First-principles data

PtTa [P4/nmm], (100) plane strained biaxially by -3%
functional: PBEsol+SOC
electronic DOS in a window of about ±0.2 eV centered on the Fermi energy: 0.517 states/eV per atom
average Fermi velocity: 5.075 10⁵ m/s

GaAg2SrS4 [I-42m]
functional: HISS
electronic DOS in a window of about ±0.2 eV centered on the Fermi energy: 0.314 states/eV per atom

LaPtZnAl2 [I4mm]
functional: HSE06
electronic DOS in a window of about ±0.2 eV centered on the Fermi energy: 0.487 states/eV per atom

Pt2Pd3Mg [P-3m1]
functional: r2SCAN
electronic DOS in a window of about ±0.2 eV centered on the Fermi energy: 0.813 states/eV per atom

La2CuSiAl6 [P4mm]
functional: WC
remark: doubtful
electronic DOS in a window of about ±0.2 eV centered on the Fermi energy: 0.504 states/eV per atom

VW3C2N2 [R-3m]
functional: HISS
electronic DOS in a window of about ±0.2 eV centered on the Fermi energy: 0.494 states/eV per atom

Sn2AgNi2Pd [Cmmm], (100) plane strained biaxially by +2.4%
functional: r2SCAN+SOC
electronic DOS in a window of about ±0.2 eV centered on the Fermi energy: 0.486 states/eV per atom
energy relative to the unstrained structure: 9.417 meV/atom
mean in-plane normal stress in the tension-positive convention: 3.687 GPa

SrNiCu2 [R-3m]
functional: LDA
electronic DOS in a window of about ±0.2 eV centered on the Fermi energy: 0.498 states/eV per atom
average Fermi velocity: 4.922 10⁵ m/s

GaZn2Cu [P63/mmc], constrained to the RhZn2Ga lattice
functional: PBEsol
electronic DOS in a window of about ±0.2 eV centered on the Fermi energy: 0.298 states/eV per atom

AlZn3Sr [I4mm]
functional: optB88-vdW
electronic DOS in a window of about ±0.2 eV centered on the Fermi energy: 0.474 states/eV per atom

Rh4TiAg3 [P4/mmm]
functional: vdW-DF
electronic DOS in a window of about ±0.2 eV centered on the Fermi energy: 1.299 states/eV per atom

AlPd3Pt4 [I4/mmm]
functional: WC
electronic DOS in a window of about ±0.2 eV centered on the Fermi energy: 1.110 states/eV per atom

LaCa2N2 [R-3m]
functional: TM
electronic DOS in a window of about ±0.2 eV centered on the Fermi energy: 0.190 states/eV per atom

NiRhMg4 [I422]
functional: HSE06
remark: doubtful
electronic DOS in a window of about ±0.2 eV centered on the Fermi energy: 0.356 states/eV per atom

Pd2TaTiSi2 [Amm2]
functional: TM
remark: doubtful: it relaxed to a cell whose proportions differ from the given one's by over 8%
electronic DOS in a window of about ±0.2 eV centered on the Fermi energy: 0.696 states/eV per atom

GdTeSe2O [P4/nmm]
functional: LDA (VWN)
electronic DOS in a window of about ±0.2 eV centered on the Fermi energy: 0.148 states/eV per atom
near-E_F spin polarization: -2.11 %
largest atomic spin magnetic moment: 6.884 Bohr magnetons

SrMgTiPt2 [I-4m2]
functional: PBEsol
electronic DOS in a window of about ±0.2 eV centered on the Fermi energy: 0.908 states/eV per atom
arithmetic mean of the Voigt and Reuss shear moduli: 28.59 GPa
aggregate Young's modulus Y (VRH): 78.00 GPa
elastic modulus C11: 120.7 GPa
elastic modulus C12: 74.76 GPa
elastic modulus C13: 81.61 GPa

ZrSe2 [P63mc], constrained to the TiSe2 lattice
functional: r2SCAN+rVV10
electronic DOS in a window of about ±0.2 eV centered on the Fermi energy: 0.177 states/eV per atom

W3Ta4 [P6/mmm]
functional: PBEsol
electronic DOS in a window of about ±0.2 eV centered on the Fermi energy: 0.810 states/eV per atom
arithmetic mean of the Voigt and Reuss shear moduli: 83.29 GPa
aggregate Young's modulus Y (VRH): 224.4 GPa
elastic modulus C11: 389.8 GPa
elastic modulus C12: 177.5 GPa
elastic modulus C13: 170.5 GPa

Al4W2Sc [I4/mmm]
functional: PBEsol
electronic DOS in a window of about ±0.2 eV centered on the Fermi energy: 0.483 states/eV per atom
arithmetic mean of the Voigt and Reuss shear moduli: 95.77 GPa
aggregate Young's modulus Y (VRH): 237.9 GPa
elastic modulus C11: 262.2 GPa
elastic modulus C12: 113.0 GPa
elastic modulus C13: 67.70 GPa

ordered CaMg0.5Zn1.5 [R-3m]
functional: vdW-DF3-opt1
electronic DOS in a window of about ±0.2 eV centered on the Fermi energy: 0.614 states/eV per atom

RhRuZrMg [F-43m]
functional: r2SCAN
electronic DOS in a window of about ±0.2 eV centered on the Fermi energy: 0.569 states/eV per atom
average Fermi velocity: 5.469 10⁵ m/s
orientationally averaged unscreened plasma frequency: 5.569 eV
direction-averaged resistivity scaling figure of merit (ρ_0λ): 9.482 10⁻¹⁶ Ω m²

MnRh2Sb [Fm-3m], on the lattice of MnCo2Sb
functional: r2SCAN
electronic DOS in a window of about ±0.2 eV centered on the Fermi energy: 0.745 states/eV per atom
average Fermi velocity: 3.767 10⁵ m/s
near-E_F spin polarization: -47.15 %
largest atomic spin magnetic moment: 3.921 Bohr magnetons

Ni8Nb [I4/mmm]
functional: PBEsol+SOC
electronic DOS in a window of about ±0.2 eV centered on the Fermi energy: 1.306 states/eV per atom
largest atomic spin magnetic moment: 0.135 Bohr magnetons
largest single-atom μ_orb (magnitude): 0.010 Bohr magnetons

Fe2CrCSn [P4/mmm], uniaxially strained by +1.5% along [001]
functional: r2SCAN
electronic DOS in a window of about ±0.2 eV centered on the Fermi energy: 0.670 states/eV per atom
near-E_F spin polarization: -15.58 %
largest atomic spin magnetic moment: 2.346 Bohr magnetons
energy relative to the unstrained structure: 2.220 meV/atom
uniaxial stress (tension positive): 3.395 GPa

ScNb2B6 [P6/mmm]
functional: vdW-DF3-opt1
electronic DOS in a window of about ±0.2 eV centered on the Fermi energy: 0.218 states/eV per atom

Ti2MoCu [Fm-3m]
functional: HSE06
electronic DOS in a window of about ±0.2 eV centered on the Fermi energy: 0.626 states/eV per atom
average Fermi velocity: 4.168 10⁵ m/s

Mo4W3Ta [Pmm2]
functional: LDA
electronic DOS in a window of about ±0.2 eV centered on the Fermi energy: 0.513 states/eV per atom

InNb6V [Pm-3]
functional: AM05+SOC
electronic DOS in a window of about ±0.2 eV centered on the Fermi energy: 1.055 states/eV per atom

Pt2AgGa [P4/mmm]
functional: HSE06
electronic DOS in a window of about ±0.2 eV centered on the Fermi energy: 0.179 states/eV per atom
average Fermi velocity: 13.27 10⁵ m/s

Zn3Au2Nb [P4/mmm]
functional: r2SCAN
electronic DOS in a window of about ±0.2 eV centered on the Fermi energy: 0.387 states/eV per atom
orientationally averaged unscreened plasma frequency: 6.260 eV
in-plane Drude plasma frequency: 6.382 eV
free-carrier plasma energy in the c direction: 6.006 eV
direction-averaged resistivity scaling figure of merit (ρ_0λ): 10.04 10⁻¹⁶ Ω m²
in-plane ρ_0 × λ (⊥ c): 9.896 10⁻¹⁶ Ω m²

Lu2N [R-3m], constrained to the Sc2N lattice
functional: HSE06
electronic DOS in a window of about ±0.2 eV centered on the Fermi energy: 0.440 states/eV per atom
average Fermi velocity: 4.931 10⁵ m/s